{"compound": "NbMo3S8", "space_group": "Pmm2", "system": "neutral S vacancy (site 4 of 4), 24-atom cell", "method": "GFN1-xTB (tight binding)", "remark": "doubtful: it relaxed to a cell whose proportions differ from the given one's by over 8%", "density of states within about 0.4 eV of the Fermi level [states/eV per atom]": 0.414}